Relaxed structures from a DFT study of Ge on Y's site next to N on O's site in Y2O3 (Ia-3)

They can include metastable forms, forms that only their symmetry keeps from distorting, and reference structures, such as a clean host or a free molecule. Many lattices were held, and may come from another functional. Learned potentials proposed many of the starting structures, and made any amorphous part.

A supercell with the defect (1 Ge, 1 N, 47 O and 31 Y atoms, charge +3, net moment 1 μB), relaxed in r2SCAN:
80
Lattice="0 10.6089 0 0 0 -10.6089 -10.6089 0 0" pbc="T T T"
Y -0.048 0.031 -10.554
Y -5.255 0.104 -10.555
Y -2.647 2.347 -10.59
Y -5.309 5.335 -10.59
Y -0.006 5.284 -10.589
Y -8.039 8.236 -10.523
O -3.837 3.942 -9.567
O -1.515 9.248 -9.582
O -6.815 1.385 -9.54
O -9.111 6.672 -9.549
O -6.391 9.124 -9.355
O -1.045 1.5 -9.222
O -9.549 3.781 -9.237
O -4.255 6.815 -9.249
O -3.947 1.055 -9.104
O -6.694 4.271 -9.133
O -1.383 6.358 -9.128
O -9.269 9.55 -9.113
Y -5.324 2.689 -8.274
Y -0.029 7.934 -8.274
Y -7.642 0.004 -7.952
Y -2.312 0.001 -7.954
Y -2.986 5.304 -7.961
Y -8.295 5.283 -7.934
Y -5.316 7.936 -7.651
Y -10.605 2.653 -7.606
O -1.356 4.26 -6.804
O -6.692 6.355 -6.799
O -3.925 9.543 -6.834
O -9.243 1.03 -6.747
O -4.245 3.797 -6.686
O -9.549 6.813 -6.665
O -1.046 9.107 -6.677
O -6.369 1.502 -6.598
O -3.831 6.673 -6.367
O -6.794 9.241 -6.381
O -1.489 1.358 -6.334
O -9.085 3.888 -6.313
Y -5.216 10.566 -5.381
Y -7.98 2.29 -5.297
Y -2.638 2.994 -5.314
Y -10.589 5.302 -5.311
Y -5.308 5.275 -5.34
Y -7.93 7.639 -5.292
Y -2.648 8.255 -5.322
Y -0.048 10.572 -5.329
O -3.826 1.387 -4.257
O -1.473 6.667 -4.258
O -6.775 3.822 -4.22
O -9.067 9.337 -4.079
O -6.336 6.748 -3.96
O -4.235 9.102 -3.965
O -0.983 3.764 -3.937
O -9.457 1.295 -3.771
O -3.889 4.282 -3.812
O -9.217 6.375 -3.817
O -1.372 9.545 -3.8
O -6.541 0.818 -3.556
Y -0.019 7.917 -3.01
Y -5.206 2.739 -2.939
Y -3.006 0.004 -2.658
Y -7.615 5.305 -2.664
Y -2.273 5.3 -2.659
Ge -8.818 10.589 -2.623
N -6.916 10.593 -2.542
Y -5.207 7.856 -2.405
Y -0.025 2.672 -2.282
O -1.375 1.038 -1.48
O -9.225 4.237 -1.49
O -3.901 6.346 -1.528
O -9.428 9.266 -1.471
O -4.231 1.525 -1.353
O -6.334 3.873 -1.367
O -0.996 6.838 -1.357
O -9.086 1.258 -1.176
O -6.789 6.847 -1.113
O -3.962 9.237 -1.073
O -1.483 3.931 -1.046
Y -7.937 2.986 -0.023
Y -2.664 7.632 -0.001

A supercell with the defect (1 Ge, 1 N, 47 O and 31 Y atoms, charge +3, net moment 1 μB), relaxed in HSE06:
80
Lattice="0 10.6089 0 0 0 -10.6089 -10.6089 0 0" pbc="T T T"
Y -0.051 0.034 -10.555
Y -2.646 2.346 -10.591
Y -5.306 5.333 -10.587
Y -0.004 5.287 -10.591
Y -2.661 7.627 -10.606
Y -5.244 0.106 -10.545
Y -8.038 8.24 -10.515
O -3.84 3.942 -9.563
O -9.113 6.677 -9.551
O -1.513 9.247 -9.579
O -6.808 1.385 -9.542
O -6.393 9.129 -9.349
O -1.045 1.499 -9.223
O -9.548 3.786 -9.238
O -4.253 6.811 -9.246
O -3.942 1.057 -9.103
O -6.694 4.269 -9.135
O -1.382 6.359 -9.129
O -9.267 9.549 -9.116
Y -5.322 2.69 -8.276
Y -0.028 7.936 -8.275
Y -7.636 0.004 -7.951
Y -2.306 0.001 -7.953
Y -2.986 5.303 -7.959
Y -8.297 5.284 -7.937
Y -10.605 2.653 -7.606
Y -5.312 7.933 -7.645
O -1.357 4.256 -6.801
O -6.691 6.353 -6.796
O -3.922 9.543 -6.831
O -9.241 1.032 -6.745
O -4.244 3.798 -6.685
O -9.548 6.808 -6.667
O -1.045 9.109 -6.677
O -6.37 1.497 -6.602
O -3.833 6.672 -6.366
O -6.788 9.237 -6.38
O -1.483 1.359 -6.337
O -9.086 3.888 -6.321
Y -5.213 10.56 -5.382
Y -7.981 2.292 -5.307
Y -2.638 2.993 -5.314
Y -10.589 5.3 -5.311
Y -5.306 5.272 -5.34
Y -7.927 7.63 -5.294
Y -2.646 8.257 -5.321
Y -0.049 10.571 -5.329
O -3.829 1.384 -4.254
O -1.467 6.667 -4.258
O -6.773 3.816 -4.22
O -9.083 9.335 -4.077
O -6.337 6.739 -3.958
O -4.234 9.096 -3.966
O -0.992 3.767 -3.935
O -9.462 1.294 -3.767
O -3.889 4.277 -3.811
O -9.216 6.374 -3.822
O -1.376 9.545 -3.804
O -6.548 0.82 -3.558
Y -0.021 7.916 -3.016
Y -5.205 2.741 -2.939
Y -3.011 0.003 -2.657
Y -7.612 5.305 -2.664
Y -2.27 5.299 -2.66
Ge -8.826 10.594 -2.625
N -6.932 10.607 -2.562
Y -5.198 7.843 -2.404
Y -0.029 2.674 -2.276
O -1.382 1.041 -1.475
O -9.224 4.238 -1.488
O -3.898 6.343 -1.525
O -9.424 9.277 -1.477
O -6.337 3.881 -1.367
O -1.003 6.838 -1.361
O -4.232 1.525 -1.349
O -9.107 1.263 -1.177
O -6.785 6.857 -1.112
O -3.969 9.236 -1.075
O -1.478 3.933 -1.046
Y -7.936 2.991 -0.021

A supercell with the defect (1 Ge, 1 N, 47 O and 31 Y atoms, charge +3, net moment 1 μB), relaxed in PBEsol:
80
Lattice="0 10.6089 0 0 0 -10.6089 -10.6089 0 0" pbc="T T T"
Y -0.051 0.03 -10.552
Y -5.251 0.107 -10.554
Y -2.646 2.34 -10.591
Y -5.309 5.329 -10.585
Y -0.005 5.285 -10.59
Y -2.661 7.623 -10.605
Y -8.038 8.235 -10.515
O -3.843 3.938 -9.561
O -1.509 9.243 -9.576
O -6.803 1.387 -9.535
O -9.118 6.675 -9.545
O -6.395 9.128 -9.351
O -1.047 1.493 -9.22
O -9.547 3.792 -9.234
O -4.252 6.805 -9.246
O -3.942 1.055 -9.111
O -6.695 4.267 -9.135
O -1.385 6.36 -9.132
O -9.266 9.543 -9.115
Y -5.322 2.689 -8.278
Y -0.028 7.934 -8.276
Y -7.634 0.002 -7.952
Y -2.304 0.001 -7.954
Y -2.99 5.302 -7.959
Y -8.301 5.283 -7.934
Y -10.606 2.654 -7.603
Y -5.313 7.933 -7.644
O -1.359 4.257 -6.796
O -6.694 6.356 -6.793
O -3.92 9.541 -6.827
O -9.241 1.035 -6.749
O -4.242 3.803 -6.685
O -9.547 6.802 -6.667
O -1.048 9.115 -6.679
O -6.37 1.495 -6.6
O -3.838 6.675 -6.369
O -6.782 9.237 -6.384
O -1.482 1.362 -6.339
O -9.092 3.887 -6.319
Y -5.21 10.561 -5.385
Y -7.98 2.292 -5.309
Y -2.638 2.998 -5.313
Y -10.59 5.3 -5.309
Y -5.308 5.275 -5.34
Y -7.929 7.629 -5.295
Y -2.646 8.261 -5.32
Y -0.05 10.574 -5.332
O -3.829 1.387 -4.253
O -1.467 6.668 -4.256
O -6.769 3.822 -4.217
O -9.088 9.327 -4.093
O -6.339 6.741 -3.958
O -4.233 9.103 -3.964
O -0.994 3.774 -3.931
O -9.46 1.308 -3.781
O -3.888 4.281 -3.815
O -9.215 6.375 -3.824
O -1.377 9.543 -3.809
O -6.541 0.838 -3.571
Y -0.022 7.915 -3.018
Y -5.2 2.745 -2.941
Y -3.013 0.002 -2.658
Y -7.61 5.304 -2.663
Y -2.264 5.298 -2.658
Ge -8.821 10.593 -2.625
N -6.916 0.031 -2.547
Y -5.193 7.837 -2.4
Y -0.028 2.674 -2.273
O -1.382 1.04 -1.472
O -9.224 4.237 -1.482
O -3.896 6.338 -1.518
O -9.425 9.262 -1.465
O -4.226 1.52 -1.354
O -6.338 3.875 -1.366
O -1.005 6.829 -1.362
O -9.112 1.273 -1.162
O -6.778 6.844 -1.113
O -3.967 9.232 -1.077
O -1.476 3.93 -1.044
Y -7.938 2.992 -0.018

A supercell with the defect (1 Ge, 1 N, 47 O and 31 Y atoms, charge +3, net moment 1 μB), relaxed in RPBE:
80
Lattice="0 10.6089 0 0 0 -10.6089 -10.6089 0 0" pbc="T T T"
Y -0.05 0.032 -10.552
Y -5.261 0.105 -10.561
Y -2.648 2.347 -10.591
Y -5.312 5.336 -10.591
Y -0.008 5.285 -10.591
Y -8.038 8.237 -10.524
O -3.834 3.946 -9.574
O -9.105 6.67 -9.556
O -1.523 9.252 -9.586
O -6.822 1.383 -9.542
O -6.386 9.117 -9.363
O -4.26 6.821 -9.255
O -1.042 1.508 -9.225
O -9.554 3.777 -9.241
O -3.952 1.048 -9.1
O -6.693 4.277 -9.126
O -1.383 6.355 -9.124
O -9.271 9.553 -9.104
Y -5.326 2.689 -8.275
Y -0.029 7.935 -8.274
Y -7.643 0.005 -7.953
Y -2.311 0.003 -7.955
Y -2.986 5.304 -7.964
Y -8.296 5.284 -7.937
Y -5.317 7.937 -7.655
Y -10.604 2.654 -7.609
O -9.245 1.028 -6.757
O -1.353 4.266 -6.814
O -6.69 6.352 -6.809
O -3.925 9.546 -6.843
O -4.249 3.791 -6.684
O -9.554 6.818 -6.664
O -1.04 9.104 -6.673
O -6.363 1.512 -6.591
O -3.828 6.671 -6.366
O -6.796 9.245 -6.38
O -1.491 1.357 -6.33
O -9.077 3.892 -6.312
Y -5.208 10.564 -5.388
Y -7.981 2.296 -5.303
Y -2.636 2.994 -5.316
Y -10.589 5.301 -5.312
Y -5.31 5.277 -5.343
Y -7.93 7.64 -5.296
Y -2.648 8.253 -5.322
Y -0.047 10.572 -5.329
O -3.815 1.386 -4.265
O -1.478 6.662 -4.264
O -6.779 3.82 -4.219
O -9.06 9.327 -4.099
O -6.335 6.758 -3.966
O -4.238 9.093 -3.971
O -0.979 3.754 -3.942
O -9.442 1.31 -3.772
O -3.89 4.29 -3.809
O -9.22 6.367 -3.814
O -1.369 9.55 -3.794
O -6.503 0.787 -3.516
Y -0.02 7.915 -3.012
Y -5.198 2.747 -2.938
Y -3.005 0.004 -2.66
Y -7.616 5.305 -2.665
Y -2.274 5.302 -2.658
Ge -8.8 10.58 -2.614
N -6.885 10.56 -2.5
Y -5.214 7.862 -2.402
Y -0.024 2.672 -2.281
O -1.373 1.034 -1.487
O -9.228 4.244 -1.498
O -3.908 6.343 -1.538
O -9.439 9.245 -1.462
O -4.232 1.534 -1.351
O -6.332 3.865 -1.364
O -0.998 6.846 -1.356
O -9.082 1.265 -1.149
O -6.798 6.846 -1.115
O -3.957 9.241 -1.072
O -1.489 3.934 -1.043
Y -7.939 2.986 -0.022
Y -2.666 7.636 -0.004
